First-principles data

According to PBE0-D3(BJ)//ωB97X-D3(BJ), the gas-phase ion-pair formation e⁻ + Cr(CO)4(N2) → Cr(CO)3(N2)⁻ + CO⁺ + e⁻ (remark: not checked against measurements; the double hybrid and the other functionals disagree) has a reaction threshold energy from thermochemistry at 0 K of 14.03 eV.
At the CCSD(T)//ωB97X-D3(BJ) level, the gas-phase dissociative ionization e⁻ + Al(CH2SiMe3)Cl2 → Al(CH2SiMe3)Cl⁺ (rearranged) + Cl + 2 e⁻ (remark: not checked against measurements) shows a reaction threshold energy from thermochemistry at 0 K of 11.42 eV.
At the PBE0-D3(BJ)//ωB97X-D3(BJ) level, the gas-phase dissociative ionization e⁻ + W(O)Et4 → WEt4⁺ (rearranged) + O + 2 e⁻ (remark: not checked against measurements) shows a reaction threshold energy from thermochemistry at 0 K of 12.29 eV.
According to r2SCAN-D4//ωB97X-D3(BJ), the gas-phase dipolar dissociation e⁻ + LaCl₃(py) → LaCl₃⁻ + py⁺ + e⁻ (py: pyridine) (remark: not checked against measurements) has a reaction threshold energy from thermochemistry at 0 K of 8.67 eV.
At the PBE0-D3(BJ)//ωB97X-D3(BJ) level, the gas-phase dissociative ionization e⁻ + TeCl(NEt2) → Te(NEt2) + Cl⁺ + 2 e⁻ (remark: not checked against measurements) shows a reaction threshold energy from thermochemistry at 0 K of 15.72 eV.
According to ωB97M-V//ωB97X-D3(BJ), the gas-phase dissociative electron attachment e⁻ + TeCl(OSiMe3) → TeCl⁻ + OSiMe3 (remark: not checked against measurements) has a reaction threshold energy from thermochemistry at 0 K of 0.49 eV.
At the r2SCAN-D4//ωB97X-D3(BJ) level, the gas-phase dissociative ionization e⁻ + YEt2(NH2) → YEt2 + NH2⁺ + 2 e⁻ (remark: not checked against measurements) shows a reaction threshold energy from thermochemistry at 0 K of 15.16 eV.
At the r2SCAN-D4//ωB97X-D3(BJ) level, the gas-phase dissociative ionization e⁻ + As(NH2)(OtBu)2 → As(NH2)(OtBu)⁺ + OtBu + 2 e⁻ (remark: not checked against measurements) shows a reaction threshold energy from thermochemistry at 0 K of 9.37 eV.